Computed values

Crystal, Space group, Case, Method, Remark, Result
ordered Ta0.5Nb0.5N, P-6, -3% uniaxial strain along [0001], PET-OMAD-S (machine-learned potential), -, "energy relative to the unstrained cell 17.70 meV/atom; uniaxial stress, positive in tension -16.87 GPa"
AuInSe2, -, sheet, GGA-PBE, doubtful, work function 4.56 eV
Li3Ag3Sn2, Pmm2, -1.5% biaxial strain in the (001) plane, SevenNet-0 (machine-learned potential), -, volume 18.3 Å³ per atom
InAl3O6, Cm, -, RPBE, doubtful: it includes the strain energy of another functional's geometry, formation energy -2.35 eV per atom